First-principles data

MgNi2Si2 (I4/mmm), (100) surface, film thickness 11.4 Å
functional: PBEsol
electronic density of states near the Fermi level (within about 0.2 eV): 0.456 states/eV per atom

Au2Sn (I4/mmm), (101) surface, 10.2 Å film
functional: PBEsol
electronic density of states near the Fermi level (within about 0.2 eV): 0.337 states/eV per atom

MoCu (P4/mmm), (110) surface, 9.0 Å film
functional: HSE06
electronic density of states near the Fermi level (within about 0.2 eV): 0.811 states/eV per atom

Sc5CN4 (I4/m), (001) surface, film thickness 9.0 Å
functional: HISS
electronic density of states near the Fermi level (within about 0.2 eV): 0.299 states/eV per atom

Hf2CoSn (P21/m), (100) surface, 16.3 Å film
functional: SG4
electronic density of states near the Fermi level (within about 0.2 eV): 0.807 states/eV per atom

Ba2SrZn2Ga2 (R-3m)
functional: HSE06
electronic density of states near the Fermi level (within about 0.2 eV): 0.598 states/eV per atom

Mo2Ru3Ni (P3m1), (11-20) surface, film thickness 8.1 Å
functional: r2SCAN+rVV10
electronic density of states near the Fermi level (within about 0.2 eV): 1.107 states/eV per atom

Sr2CuGa (R3m), (11-20) surface, film thickness 6.5 Å
functional: HSE06
electronic density of states near the Fermi level (within about 0.2 eV): 0.646 states/eV per atom

Ru4CuAl5 (P4/mmm)
functional: BEEF-vdW
electronic density of states near the Fermi level (within about 0.2 eV): 0.567 states/eV per atom

PrCu2Si2 (I4/mmm), (100) surface, film thickness 6.0 Å
functional: PBEsol
electronic density of states near the Fermi level (within about 0.2 eV): 1.585 states/eV per atom
spin polarization around the Fermi energy: 75.64 %
largest single-site spin moment (m_max): 2.138 Bohr magnetons

IrRhZnSn (F-43m), (110) surface, film thickness 8.8 Å
functional: PBEsol
electronic density of states near the Fermi level (within about 0.2 eV): 0.560 states/eV per atom

TiPdNiAl (F-43m), (110) surface, film thickness 10.6 Å
functional: PBEsol
electronic density of states near the Fermi level (within about 0.2 eV): 0.774 states/eV per atom

RuRhZnSn (F-43m)
functional: HISS+SOC
electronic density of states near the Fermi level (within about 0.2 eV): 0.214 states/eV per atom
avg. Fermi velocity vF: 10.38 10⁵ m/s

Zr5GaSn2 (I4/mcm), (101) surface, film thickness 12.2 Å
functional: r2SCAN+SOC
electronic density of states near the Fermi level (within about 0.2 eV): 0.909 states/eV per atom

V4AuAsN2 (P-6m2), (11-20) surface, film thickness 7.5 Å
functional: HSE06
electronic density of states near the Fermi level (within about 0.2 eV): 0.443 states/eV per atom

Pd3Sb2 (Ibam), (010) surface, 16.3 Å film
functional: HSEsol
electronic density of states near the Fermi level (within about 0.2 eV): 0.313 states/eV per atom

BaPt2Zn2 (I4/mmm), (100) surface, film thickness 4.3 Å
functional: r2SCAN
electronic density of states near the Fermi level (within about 0.2 eV): 0.399 states/eV per atom

NbRh4Al5 (P4/mmm), (110) surface, film thickness 6.3 Å
functional: HSE06
electronic density of states near the Fermi level (within about 0.2 eV): 0.431 states/eV per atom

Zr2IrP (P21/m), (001) surface, film thickness 14.1 Å
functional: HSE06
electronic density of states near the Fermi level (within about 0.2 eV): 0.392 states/eV per atom

Zr3TaS8 (R-3m), sheet, 3 layers
functional: r2SCAN+D3(BJ)
electronic density of states near the Fermi level (within about 0.2 eV): 0.345 states/eV per atom

WIrCo2, (010)-oriented film, approximately 9 Å in thickness, {10-10}-oriented in the parent hexagonal frame, rhodium in place of the outermost iridium
functional: PBEsol
electronic density of states near the Fermi level (within about 0.2 eV): 1.121 states/eV per atom
spin polarization around the Fermi energy: -2.86 %
largest single-site spin moment (m_max): 0.605 Bohr magnetons

Zr4GaSnC2 (P-6m2), (11-20) surface, film thickness 5.0 Å
functional: HSE12s
remark: doubtful
electronic density of states near the Fermi level (within about 0.2 eV): 0.575 states/eV per atom

BaAgZn2 (R-3m), (11-20) surface, film thickness 4.5 Å
functional: HSE06
electronic density of states near the Fermi level (within about 0.2 eV): 0.587 states/eV per atom

ZrMoN2 (Pnma), (010) surface, 4.5 Å film
functional: HSE06
electronic density of states near the Fermi level (within about 0.2 eV): 0.362 states/eV per atom

ScAu2Zn2Ga (P-3m1)
functional: HISS
electronic density of states near the Fermi level (within about 0.2 eV): 0.274 states/eV per atom

NiAgIn2 (Imm2), (010) surface, 10.8 Å film
functional: PBEsol
remark: doubtful: the cell's symmetry or starting geometry may have kept it from a lower structure
electronic density of states near the Fermi level (within about 0.2 eV): 0.434 states/eV per atom

MgAgBi, (110)-oriented film, approximately 12 Å thick
functional: HSE06
electronic density of states near the Fermi level (within about 0.2 eV): 0.146 states/eV per atom

WZnAl2 (I-4m2), (100) surface, film thickness 3.7 Å
functional: r2SCAN+D3(BJ)
electronic density of states near the Fermi level (within about 0.2 eV): 0.541 states/eV per atom

Nb3MoRu2 (Cmmm), (010) surface, film thickness 13.4 Å
functional: LDA
electronic density of states near the Fermi level (within about 0.2 eV): 0.814 states/eV per atom

Ti6AuGa5 (Immm), (001) surface, film thickness 5.9 Å
functional: LDA
electronic density of states near the Fermi level (within about 0.2 eV): 1.338 states/eV per atom

La2YNi (P4mm)
functional: PBEsol
electronic density of states near the Fermi level (within about 0.2 eV): 1.233 states/eV per atom
avg. Fermi velocity vF: 3.011 10⁵ m/s
GH: 17.65 GPa
polycrystalline Young's modulus (Hill): 46.01 GPa
elastic stiffness c11: 84.92 GPa
elastic stiffness c12: 27.87 GPa

Y3PdZn3Si2 (P-62m), (10-10) surface, 5.9 Å film
functional: HSE06
electronic density of states near the Fermi level (within about 0.2 eV): 0.388 states/eV per atom